DFT results

A Si atom (in a molecule with no bond to the surface; bonded to 2 N and 2 C) of intact adsorbed SiMe2(NMe2)2 on 1 ML H(fcc)/Ru(0001) (surface coverage 0.99 nm⁻²) was studied in r2SCAN ΔSCF on r2SCAN+rVV10 geometries (remark: its lab check passed, but had no case like this; at best metastable, as a reacted form is lower; the hole is probably overscreened in this small cell), where its Si 2p3/2 BE (vs. EF, one-point calibration to experiment) equals 100.69 eV.
Within HSE06 ΔSCF on r2SCAN+rVV10 geometries, a surface Si atom (bonded to 3 N, and to Cl of the adsorbate; 0.2 Å below the adsorbate-free surface's top heavy atom) beside reacted SiHCl3 (split into Cl2HSi (on N and Si) and Cl (on Si)) on bare β-Si3N4(0001) (coverage 0.67 per nm²) (remark: its lab check passed, but had no case like this; the surface is metastable, as it has a lower form; other products may be lower) is found to have a BE(Si 2p3/2) relative to E_vac of the surface prior to adsorption (single-line experimental calibration) of 107.98 eV and a Si 2p3/2 binding energy shift relative to the substrate peak of 1.17 eV.
A Si atom (bonded to 2 F, and to 2 Si of the surface) of intact adsorbed SiF2 on bare NiSi (010) substrate (Pnma axes, b < a, c) (surface coverage 0.89 nm⁻²) was studied in r2SCAN ΔSCF on r2SCAN+rVV10 geometries (remark: its lab check passed, but had no case like this; the thin slab distorts; the surface is metastable, as it has a lower form; at best metastable, as a reacted form is lower), where its Si 2p3/2 BE (vs. EF, one-point calibration to experiment) equals 101.01 eV, its Si 2p3/2 binding energy shift relative to the substrate peak equals 1.44 eV, its initial-state component of the Si 2p3/2 binding energy shift with respect to the substrate line equals 0.64 eV and its Si 2p3/2 XPS shift due to final-state effects, measured from the substrate's own peak equals 0.80 eV.
A surface Si atom (bonded to 3 Si, and to C of the adsorbate; 2.0 Å below the adsorbate-free surface's top heavy atom) beside reacted AlMe2(OiPr) (split into C4H10AlClO (with Cl from the slab, with no bond to the surface) and CH3 (on Si)) on Si(111):Cl with a single Cl on every topmost Si atom (surface coverage 0.87 nm⁻²) was studied in r2SCAN ΔSCF on r2SCAN+rVV10 geometries (remark: its lab check passed, but had no case like this; other products may be lower), where its BE(Si 2p3/2) relative to E_vac of the surface prior to adsorption (single-line experimental calibration) equals 105.11 eV, its Si 2p3/2 binding energy shift relative to the substrate peak equals 0.04 eV, its initial-state component of the Si 2p3/2 binding energy shift with respect to the substrate line equals -0.21 eV and its Si 2p3/2 XPS shift due to final-state effects, measured from the substrate's own peak equals 0.25 eV.
A surface Si atom (bonded to O and 2 C, and to O of the adsorbate; 1.7 Å below the adsorbate-free surface's top heavy atom) beside reacted butanal (turned into C5H11O (with CH3 from the slab, on Si)) on amorphous SiO2 with 2.1 OSiMe3 and 2.1 OH per nm² (coverage 0.69 per nm²) was studied in r2SCAN ΔSCF on r2SCAN+rVV10 geometries (remark: its lab check passed, but had no case like this; one small patch, and a learned potential made the glass; the surface is metastable, as it has a lower form; other products may be lower), where its BE(Si 2p3/2) relative to E_vac of the surface prior to adsorption (single-line experimental calibration) equals 106.19 eV, its Si 2p3/2 binding energy shift relative to the substrate peak equals -2.19 eV, its initial-state component of the Si 2p3/2 binding energy shift with respect to the substrate line equals -1.93 eV and its Si 2p3/2 XPS shift due to final-state effects, measured from the substrate's own peak equals -0.26 eV.
A Si atom (in HISi; bonded to H and I, and to 2 O of the surface) of reacted SiH2I2 (split into H3IO2Si (with H2O2 from the slab, with no bond to the surface), H (on Ge) and I (on Ge)) on Ge(100)-(2×1), with one OH and one H on each dimer, and every OH on the same side of the row (coverage 0.78 per nm²) was studied in HSE06 ΔSCF on r2SCAN+rVV10 geometries (remark: its lab check passed, but had no case like this; other products may be lower), where its BE(Si 2p3/2) relative to E_vac of the surface prior to adsorption (single-line experimental calibration) equals 106.93 eV.
Within HSE06 ΔSCF on r2SCAN+rVV10 geometries, a surface Si atom (bonded to Si and 2 Ge, and to Si of the adsorbate; 0.1 Å below the adsorbate-free surface's top heavy atom) beside the adsorbed product of the step Si-H* + SiCl4 → Si-SiCl3* + HCl on Si0.5Ge0.5(100)-(2×1), with one H on each dimer atom (coverage 0.82 per nm²) (remark: its lab check passed, but had no case like this; one random arrangement of the alloy; the product may have lower forms) is found to have a BE(Si 2p3/2) relative to E_vac of the surface prior to adsorption (single-line experimental calibration) of 104.16 eV and a Si 2p3/2 binding energy shift relative to the substrate peak of 0.16 eV.
A Si atom (bonded to 3 C and N) of intact adsorbed SiMe3(NMe2) on AlN(0001), with three F for every four top Al atoms (coverage 1.00 per nm²) was studied in HSE06 ΔSCF on r2SCAN+rVV10 geometries (remark: its lab check passed, but had no case like this; the slab has an unscreened polarization field; the slab's own field lowers the top's lines by roughly 0.55 eV against the substrate's; a bond of the surface opens), where its BE(Si 2p3/2) relative to E_vac of the surface prior to adsorption (single-line experimental calibration) equals 106.90 eV.
Within HSE06 ΔSCF on r2SCAN+rVV10 geometries, a Si atom (in Cl4Si2; bonded to 2 Cl and Si, and to O of the surface; one of 2 alike) of reacted Si2Cl6 (split into Cl4Si2 (on O) and 2 × Cl (on Hf)) on clean monoclinic HfO2(001) surface (surface coverage 0.95 nm⁻²) (remark: its lab check passed, but had no case like this; the surface is metastable, as it has a lower form; other products may be lower) is found to have a BE(Si 2p3/2) relative to E_vac of the surface prior to adsorption (single-line experimental calibration) of 107.21 eV.
A Si atom (bonded to 4 O, and to W of the surface) of intact adsorbed Si(OEt)4 on adsorbate-free W(110) (surface coverage 0.88 nm⁻²) was studied in r2SCAN ΔSCF on r2SCAN+rVV10 geometries (remark: its lab check passed, but had no case like this; partly dissociated, with a bond stretched by over 18%; at best metastable, as a reacted form is lower), where its Si 2p3/2 BE (vs. EF, one-point calibration to experiment) equals 101.67 eV.
Within PBEsol ΔSCF on r2SCAN+rVV10 geometries, a Si atom (bonded to H and 3 N) of intact adsorbed SiH(NMe2)3 on TiSi2(001) (Strukturbericht C54, clean surface) (surface coverage 0.64 nm⁻²) (remark: its lab check passed, but had no case like this; the thin slab distorts; the surface is metastable, as it has a lower form; the hole is probably overscreened in this small cell) is found to have a Si 2p3/2 BE (vs. EF, one-point calibration to experiment) of 101.82 eV and a Si 2p3/2 binding energy shift relative to the substrate peak of 2.67 eV.
Within r2SCAN ΔSCF on r2SCAN+rVV10 geometries, a Si atom (bonded to 3 H and Si) of intact adsorbed Si2H6 on hydroxylated wurtzite ZnO(0001) surface with 5.6 OH per nm² in bridge sites (surface coverage 0.92 nm⁻²) (remark: its lab check passed, but had no case like this; the slab has an unscreened polarization field; the slab's own field lowers the top's lines by roughly 0.2 eV against the substrate's; at best metastable, as a reacted form is lower; a bond of the surface opens) is found to have a BE(Si 2p3/2) relative to E_vac of the surface prior to adsorption (single-line experimental calibration) of 103.24 eV.
A Si atom (bonded to 3 Co of the surface) of reacted SiI4 (split into Si (on Co) and 4 × I (on Co)) on bare Co(0001) (coverage 1.19 per nm²) was studied in RPBE ΔSCF on r2SCAN+rVV10 geometries (remark: its lab check passed, but had no case like this; other products may be lower), where its Si 2p3/2 BE (vs. EF, one-point calibration to experiment) equals 99.06 eV.
Within RPBE ΔSCF on r2SCAN+rVV10 geometries, a Si atom (in Cl2Si; bonded to 2 Cl, and to 3 Rh of the surface) of reacted SiHCl3 (split into Cl2Si (on Rh), H (on Rh) and Cl (on Rh)) on adsorbate-free Rh(111) (surface coverage 1.01 nm⁻²) (remark: its lab check passed, but had no case like this; other products may be lower) is found to have a Si 2p3/2 BE (vs. EF, one-point calibration to experiment) of 100.35 eV.
Within PBEsol ΔSCF on r2SCAN+rVV10 geometries, a Si atom (in Cl3Si; bonded to 3 Cl, and to As of the surface) of reacted SiCl4 (split into Cl3Si (on As) and Cl (on Ga)) on bare In0.5Ga0.5As(110) (coverage 0.69 per nm²) (remark: its lab check passed, but had no case like this; the alloy is an ordered stand-in; other products may be lower) is found to have a BE(Si 2p3/2) relative to E_vac of the surface prior to adsorption (single-line experimental calibration) of 107.43 eV.
A Si atom (in Cl3Si; bonded to 3 Cl, and to Pt of the surface) of reacted SiHCl3 (split into Cl3Si (on Pt) and H (on Pt)) on bare Pt(111) (coverage 0.94 per nm²) was studied in RPBE ΔSCF on r2SCAN+rVV10 geometries (remark: its lab check passed, but had no case like this; other products may be lower), where its Si 2p3/2 BE (vs. EF, one-point calibration to experiment) equals 101.36 eV.
Within HSE06 ΔSCF on r2SCAN+rVV10 geometries, a Si atom (in Cl5Si2; bonded to 3 Cl and Si) of the adsorbed product of the step O-H* + Si2Cl6 → O-Si(SiCl3)Cl2* + HCl (SiCl3 = trichlorosilyl) on Al2O3 (amorphous, 7.2 surface OH per nm²) (surface coverage 0.90 nm⁻²) (remark: its lab check passed, but had no case like this; one small patch, and a learned potential made the glass; the surface is metastable, as it has a lower form; the product may have lower forms) is found to have a BE(Si 2p3/2) relative to E_vac of the surface prior to adsorption (single-line experimental calibration) of 108.10 eV.
Within PBEsol ΔSCF on r2SCAN+rVV10 geometries, a Si atom (in ClH2Si; bonded to 2 H and Cl, and to O of the surface) of reacted SiH2Cl2 (split into ClH2Si (on La and O) and Cl (on La)) on pristine hexagonal La2O3(0001) (surface coverage 0.83 nm⁻²) (remark: its lab check passed, but had no case like this; other products may be lower; a little less sure, as it converged slowly) is found to have a BE(Si 2p3/2) relative to E_vac of the surface prior to adsorption (single-line experimental calibration) of 106.31 eV.
Within r2SCAN ΔSCF on r2SCAN+rVV10 geometries, a surface Si atom (bonded to 3 C, and to O of the adsorbate; 0.1 Å below the adsorbate-free surface's top heavy atom) beside intact adsorbed acetylacetone (enol) on adsorbate-free 4H-SiC(11-20) surface (surface coverage 0.93 nm⁻²) (remark: at best metastable, as a reacted form is lower) is found to have a BE(Si 2p3/2) relative to E_vac of the surface prior to adsorption (single-line experimental calibration) of 105.51 eV, a Si 2p3/2 binding energy shift relative to the substrate peak of -0.03 eV, an initial-state component of the Si 2p3/2 binding energy shift with respect to the substrate line of -0.32 eV and a Si 2p3/2 XPS shift due to final-state effects, measured from the substrate's own peak of 0.29 eV.
Within HSE06 ΔSCF on r2SCAN+rVV10 geometries, a Si atom (bonded to 2 H and 2 N, and to O of the surface) of intact adsorbed SiH2(NEt2)2 on amorphous InGaZnO4 with 6.9 OH per nm² (coverage 0.43 per nm²) (remark: its lab check passed, but had no case like this; one small patch, and a learned potential made the glass; the surface is metastable, as it has a lower form; at best metastable, as a reacted form is lower; a bond of the surface opens) is found to have a BE(Si 2p3/2) relative to E_vac of the surface prior to adsorption (single-line experimental calibration) of 105.38 eV.
A Si atom (in SiH; bonded to H, and to 3 Pd of the surface; one of 2 alike) of reacted Si2H6 (split into 2 × SiH (on Pd) and 4 × H (on Pd)) on bare Pd(111) (coverage 0.95 per nm²) was studied in PBEsol ΔSCF on r2SCAN+rVV10 geometries (remark: its lab check passed, but had no case like this; other products may be lower), where its Si 2p3/2 BE (vs. EF, one-point calibration to experiment) equals 99.68 eV.
Within RPBE ΔSCF on r2SCAN+rVV10 geometries, a Si atom (in SiH3; bonded to 3 H, and to 3 Ni of the surface) of the adsorbed product of the step SiH4 → SiH3* + H* on bare Ni(111) (coverage 1.20 per nm²) (remark: its lab check passed, but had no case like this; the product may have lower forms) is found to have a Si 2p3/2 BE (vs. EF, one-point calibration to experiment) of 99.77 eV.
Within r2SCAN ΔSCF on r2SCAN+rVV10 geometries, a surface Si atom (bonded to 4 Co, and to Hf of the adsorbate; 1.5 Å below the adsorbate-free surface's top heavy atom) beside intact adsorbed HfCp(NMe2)3 on (111)-oriented CoSi2 with a bare surface ending in the atomic planes Si, Co, Si (surface coverage 0.91 nm⁻²) (remark: its lab check passed, but had no case like this; partly dissociated, with a bond stretched by over 18%) is found to have a Si 2p3/2 BE (vs. EF, one-point calibration to experiment) of 99.36 eV, a Si 2p3/2 binding energy shift relative to the substrate peak of -0.03 eV, an initial-state component of the Si 2p3/2 binding energy shift with respect to the substrate line of 0.02 eV and a Si 2p3/2 XPS shift due to final-state effects, measured from the substrate's own peak of -0.05 eV.
Within RPBE ΔSCF on r2SCAN+rVV10 geometries, a Si atom (bonded to 2 H and 2 N, and to N of the surface) of intact adsorbed SiH2(NEt2)2 on bare cubic TaN(100), distorted (coverage 0.65 per nm²) (remark: its lab check passed, but had no case like this; the thin slab distorts; the surface is metastable, as it has a lower form; the slab is probably too thin, so it may be 0.4 eV off) is found to have a Si 2p3/2 BE (vs. EF, one-point calibration to experiment) of 102.12 eV.